Calculations on *SiF4 → *SiF3 + *F over Ru(0001) with harmonic transition-state theory on rev-vdW-DF2 (remark: this method missed its lab check on barriers; DFT didn't follow the whole path) yield a log10 of the forward rate constant in s⁻¹ (200 °C) of 5.4, a log10 of the forward rate constant in s⁻¹ (300 °C) of 6.6, a log10 of the forward rate constant in s⁻¹ (400 °C) of 7.4, a log10 of the backward rate constant in s⁻¹ (300 °C, per site at unit coverages) of 6.9 and a log10 of the reaction probability per collision from the gas (300 °C) of -6.7. With harmonic transition-state theory on r2SCAN+rVV10//rev-vdW-DF2, we obtain for the reaction Al(CH3)2* + MoF6* → Al(CH3)2F* + MoF5* on Mo(110) (remark: the same calculation in rev-vdW-DF2 missed its lab check on barriers; an adsorbed state has a lower form, perhaps behind a barrier; only an estimate, as no saddle converged) a log10 of the forward rate constant in s⁻¹ (200 °C, per site at unit coverages) of 13.0, a log10 of the forward rate constant in s⁻¹ (300 °C, per site at unit coverages) of 13.1 and a log10 of the forward rate constant in s⁻¹ (400 °C, per site at unit coverages) of 13.1.